Simulation summary

Formula; Symmetry; Case; Method; Remark; Result
In2Te5 (indium telluride); I4/m, tetragonal; (001)-plane biaxial strain: -1.5%; HSE06 hybrid DFT; -; lowest optical phonon at the zone centre (negative if imaginary) 45.19 cm⁻¹
In4BaGe2Si; P4/mmm, tetragonal; -; GGA-PBEsol; without LO-TO splitting; highest zone-center phonon frequency 221 cm-1
CsCa2TaO5 (cesium calcium tantalum oxide); Immm, orthorhombic; -; DFT-LDA; doubtful; hole mass (harmonic mean over directions) 1.726 m_e
K2PtF4Cl2; I4/mmm; -; r2SCAN meta-GGA; -; volume 19.2 Å³/atom
CaClI; C2/m, monoclinic; at 1 GPa; HSE06+D3; -; "longest distance from I to its first shell of neighbours 3.123 Å; change in volume -7.151 %"
Pb2GeSeTe2; Imm2, orthorhombic; -; DFT-LDA; -; formation energy -0.29 eV/atom
BiSb3STe5; Pm; -; rev-vdW-DF2; -; formation energy -0.20 eV/atom
HfIrRhIn intermetallic; I-4m2, tetragonal; -; DFT-LDA; -; "density of states within about 0.2 eV of the Fermi level 0.244 states/eV per atom; mean Fermi velocity 7.773 10⁵ m/s"
MgLu2Zn; P4/mmm; on the lattice of MgLa2Zn; DFT-LDA; -; "density of states within about 0.2 eV of the Fermi level 0.973 states/eV per atom; mean Fermi velocity 2.914 10⁵ m/s"
AlGa3N3Sb; Cm, monoclinic; (001)-plane biaxial strain: +1.2%; r2SCAN+D4; -; "density of states within about 0.2 eV of the Fermi level 0.019 states/eV per atom; energy relative to the unstrained cell 2.206 meV/atom; mean in-plane stress, positive in tension 2.030 GPa"
AgHg2GaS4 (silver mercury gallium sulfide); I-42m, tetragonal; (001)-plane biaxial strain: -1%; DFT-LDA; -; "energy relative to the unstrained cell 0.799 meV/atom; mean in-plane stress, positive in tension -0.563 GPa"
NaNbS3 (sodium niobium sulfide); R-3, rhombohedral; -; r2SCAN meta-GGA; -; mean electron effective mass 1.02 m_e
cubic TiS2; Fd-3m, cubic; -; DFT-LDA; without LO-TO splitting; highest zone-center phonon frequency 393 cm-1
CdMg6S7; R3m; -; GGA-PBEsol; -; static dielectric constant 7.0
Ag3Rh intermetallic; P63/mmc, hexagonal; -; HISS+SOC; -; calculated band gap 0.00 eV
PbSiGe4; Cc, monoclinic; -; GGA-PBEsol; -; "longitudinal speed of sound in a polycrystal 4.305 km/s; transverse speed of sound in a polycrystal 2.503 km/s; elastic Debye temperature 283.7 K"